| Compound | Symmetry | Method | Absorption cross section per unit volume of a small sphere in water from 400 to 700 nm [μm²/μm³] | Absorption cross section per unit volume of a small sphere in water from 700 to 1350 nm [μm²/μm³] |
|---|---|---|---|---|
| FeAgGa | P4/nmm | DFT-r2SCAN | 17 | 7.3 |
| AgPd6As | C2/m | DFT-r2SCAN | 20 | 4.7 |
| LaYAl6 | R3m | DFT-r2SCAN | 11 | 3.6 |
| Ga3Zr10Sb3 | P-62m | DFT-r2SCAN | 16 | 4.7 |
| NiMgLa2 | P4/mmm | DFT-r2SCAN | 19 | 6.0 |
| PaTcPO | P4/nmm | DFT-r2SCAN | 20 | 4.8 |
| SnIn4Pd3Ba2 | P-4m2 | DFT-r2SCAN | 26 | 5.2 |
| Chevrel-phase Mo6ErSe8 | - | DFT-r2SCAN | 7.0 | 1.4 |
| Sr2Pd5Sn4 | Fmmm | DFT-r2SCAN | 23 | 7.7 |
| SnIr2Mg | Fm-3m | DFT-r2SCAN | 15 | 6.3 |
| In5Y6Li | Cmmm | DFT-r2SCAN | 16 | 3.7 |
| SnRh5Mg4 | P4/mmm | DFT-r2SCAN | 24 | 6.5 |
| AgZr2Sc | Cm | DFT-r2SCAN | 15 | 4.3 |
| Ga3Au2Ba | P6/mmm | DFT-r2SCAN | 18 | 3.7 |
| Cu2LaGeSi | I4mm | DFT-r2SCAN | 15 | 6.8 |
| Ag2TlCs2Br7 | I4/mmm | r2SCAN+rVV10 | 8.4 | 27 |
| Ni2CoTi | P4/mmm | DFT-r2SCAN | 7.2 | 1.7 |
| In2Pd3Sb | Cmcm | DFT-r2SCAN | 19 | 5.5 |
| Cu3MgY4 | Pmmm | DFT-r2SCAN | 25 | 8.1 |
| Y2FeRh2Ir2B4 | Fmmm | DFT-r2SCAN | 15 | 3.9 |
| NbSe2S | P21/m | r2SCAN+rVV10 | 12 | 4.9 |
| EuFe2As2 | I4/mmm | DFT-r2SCAN | 16 | 4.1 |
| ScCaTe2 | R-3m | r2SCAN+rVV10 | 8.1 | 17 |
| SnZn2Y2 | Cmmm | DFT-r2SCAN | 16 | 6.7 |